Calculated properties

compound & space group & theory & longitudinal wave velocity of the polycrystalline aggregate [km/s] & transverse sound velocity vt of the polycrystalline aggregate [km/s] & ΘD (elastic) [K] \\
\hline
GaIn2PAs2 & Pm, monoclinic & r2SCAN meta-GGA & 4.655 & 2.612 & 293.7 \\